Calculated properties

LC-ωPBE-D3(BJ)/SMD//B3LYP-D4 predicts that the transformation of SiF(OSiH$_{3}$)$_{3}$ plus NH$_{3}$ into SiF(NH$_{2}$)(OSiH$_{3}$)$_{2}$ plus SiH$_{3}$(OH) under aqueous conditions (undissociated molecules at 1 mol/L in pure water, no explicit solvent) (remark: checked against only a few measurements) has a Gibbs energy of reaction at 25 °C of 42.5 kJ/mol.

HSE06 predicts that amorphous indium zinc oxide (5:1 In:Zn) with one O replaced by F (at an O site originally bonded to In at 2.06 Å, In at 2.13 Å, In at 2.24 Å) (remark: a learned potential made the glass; not checked against measurements; one site in one model) has a reaction energy of filling the O vacancy (negative if favourable) (from ½F2, charge 0 when empty and +1 when filled, Fermi level at the conduction band minimum) of -4.89 eV.

transition-state theory with Eckart tunneling on ωB97M-V//ωB97X-D3(BJ) gives gas-phase Si$_{2}$H$_{6}$ activation by Ir(acac)(CO)$_{2}$ via oxidative addition to form Ir(SiH$_{3}$)$_{2}$(acac)(CO)$_{2}$ (acac: acetylacetonate) (remark: this method missed its lab check on rates; may be far slower at low pressure) a log10 of the rate constant in cm³ molecule⁻¹ s⁻¹ (100 °C, high-pressure limit) of -25.3, a log10 of the rate constant in cm³ molecule⁻¹ s⁻¹ (200 °C, high-pressure limit) of -23.0, a log10 of the rate constant in cm³ molecule⁻¹ s⁻¹ (300 °C, high-pressure limit) of -21.6 and a log10 of the rate constant in cm³ molecule⁻¹ s⁻¹ (400 °C, high-pressure limit) of -20.5.

CCSD(T) with measured sublimation enthalpies and rev-vdW-DF2's formation energy of the solid predicts that the reaction Ti(N(CH3)2)4(g) + 2 SiCl4(g) + 2 H2(g) → TiSi2(s) + 4 CH3NCH2(g) + 8 HCl(g) has a reaction enthalpy at 298 K of 9.99 eV.

a mean-field microkinetic model on rev-vdW-DF2 (worse than guessing on published processes) gives thermal ALD of Ru on Ru(0001) using Ru(DMPD)2 and N$_{2}$O (doses: 10 Pa for 2 s then 100 Pa for 10 s, with 5 s purges, dmpd: 2,4-dimethylpentadienyl) (remark: this model missed its lab check; the model has no sink for the precursor's carbon, so any that stays limits growth; rests on which adsorbates are assumed to crowd each other; the precursor may go on decomposing, so the real window may end far lower; the film may be impure) a lowest temperature of the ALD window (scanned from 50 to 400 °C) of 325 °C.

transition-state theory on rev-vdW-DF2//r²SCAN+rVV10 gives the reaction O-H* + MoCl5 → O-MoCl4* + HCl at a full inhibitor layer of hexafluoroacetylacetone (enol) (bound by Hhfac + OH* → C5HO2F6* + H2O; 2.7 per nm²) on amorphous Al2O3 with 7.2 OH per nm² (1.11 nm² cell, gas at 10 Pa) (remark: not checked against measurements; one patch of a glass that a learned potential made; the slab has a lower form; with estimated vibrations) a Arrhenius activation energy of the reaction from the adsorbed state (400 °C) of 2.50 eV, a log10 of the rate constant of the reaction from the adsorbed state in s⁻¹ (400 °C) of -8.4, a log10 of the reverse rate constant in s⁻¹ (400 °C) of 9.7 and a log10 of the reaction probability per collision (400 °C) of -23.0.

PBE0-D3(BJ)//ωB97X-D3(BJ) predicts that the gas-phase ion-pair formation e⁻ + SiPhF2 → SiPhF⁺ + F⁻ + e⁻ (remark: not checked against measurements) has a thermochemical threshold energy at 0 K of 10.02 eV.

DD-r²SCAN predicts that $\mathrm{V_{In}}$ in bixbyite In$_{2}$O$_{3}$ in Ia$\bar{3}$, cubic (on the In site with 6 O neighbours at a mean 2.19 Å, net spin 1 μB at charge 0 and 0 μB at charge -1) (remark: one charge is never the lowest (negative U); the host also self-traps holes; such values missed their lab check) has a vertical emission energy if radiative (hole capture at charge -1) of 1.09 eV.

r²SCAN+rVV10 gives the reaction SnH* + 3 F* → Sn vacancy + SnHF3(g) at a top Sn atom (originally bonded to 5 O and 1 F) on fluorinated rutile SnO2(110), with 9.3 F per nm² (1.29 nm² cell) (remark: not checked against measurements; a state may be metastable; sensitive to the slab's thickness) a desorption energy of the etch product of 5.60 eV.

r²SCAN+rVV10 predicts that amorphous InGaZnO$_{4}$ with OH (rearranged, 5.2 HCl adsorbed per nm²) (1.16 nm² cell) (remark: a rebuilt layer, which a real surface needn't reach; one patch of a glass that a learned potential made) has a mean Bader charge before the modification (surface In bonded to 1 Cl of the added atoms) of 1.98 e, a mean Bader charge after the modification (surface In bonded to 1 Cl of the added atoms) of 1.94 e, a mean length of the intact back bonds to O before the modification (surface In bonded to 1 Cl of the added atoms) of 2.182 Å and a mean length of the intact back bonds to O after the modification (surface In bonded to 1 Cl of the added atoms) of 2.229 Å.

r²SCAN+rVV10 gives one Ne atom in OSG network (SiCOH) of composition Si$_{27}$C$_{18}$O$_{45}$H$_{54}$ with 1.5 silicon atoms per CH3 group (at one cell's bottleneck, centred 2.07 Å from the nearest atom of the undisturbed glass, closest contact Ne to H 2.48 Å) (remark: not checked against measurements; the glass is a bond-switching model) a barrier to permeation (highest point of the easiest path through the glass, relative to the free gas) of -0.04 eV, a barrier to diffusion (highest point of the easiest path through the glass, relative to the lowest site) of 0.08 eV and a zero-point correction to the barrier to permeation of 0.01 eV.

PBE0-D3(BJ)//ωB97X-D3(BJ) predicts that the gas-phase dissociation i-C3F7CN → i-C3F7 + CN (parent molecule: heptafluoroisobutyronitrile) (remark: not checked against measurements) has a bond dissociation energy at 0 K of 4.68 eV.

r2SCAN gives a Ga atom (bonded to 5 O; 3.21 Å from the defect) at an O vacancy holding one H (charge +1; as H on metal; the missing O was bonded to 2 In and 2 Ga; nearest metals Ga at 1.8 Å, Ga at 2.0 Å, In at 2.3 Å, In at 2.4 Å and Ga at 3.4 Å) in amorphous oxide with a metal composition of In:Ga:Zn = 4:1:1 (remark: not checked against measurements; a learned potential made the glass; without the cell's charged background, about 0.2 eV higher per unit of positive charge; with the core hole its sign may differ) an initial-state Ga 1s binding-energy shift (relative to its element's mean in the defect-free film) of 0.21 eV and an initial-state Ga 1s binding-energy shift (relative to the same atom without the defect) of 0.07 eV.

r2SCAN predicts that vacancy-assisted diffusion of substitutional N on O sites in bixbyite O$_{3}$Sc$_{2}$ (path: the lowest for long-range travel, charge +1) (remark: not checked against measurements) has a migration barrier of 1.53 eV.

HSE06-D3//r²SCAN+rVV10 gives Hf(OMe)4 adsorbed on amorphous SiO2 with 2.1 OSiMe3 and 2.1 OH per nm² (coverage 0.69 per nm², intact) (remark: not checked against measurements; one small patch, and a learned potential made the glass; counts from the monomer, though the vapour can be largely dimers; the surface is metastable, as it has a lower form; at best metastable, as a reacted form is lower in r2SCAN+rVV10) an adsorption energy (negative if bound) of -1.20 eV.

r²SCAN+rVV10 gives aluminum (110) surface, bare before adsorption, with 6.7 × 10¹⁴ O atoms/cm² adsorbed (0.90 nm² cell) (remark: a rebuilt layer, which a real surface needn't reach) a mean Bader charge (added O bonded to 3 Al) of -1.76 e and a mean O-Al bond length (added O bonded to 3 Al) of 1.841 Å.